Computed values

PtPd₆Ag₂ (C2/m), (100)-oriented surface, thickness t = 4.1 Å
functional: HSE06
computed band gap: 0.00 eV

VW₂CN₂ (P6̄m2), (112̄0)-oriented surface, thickness t = 4.3 Å
functional: HSE06
computed band gap: 0.00 eV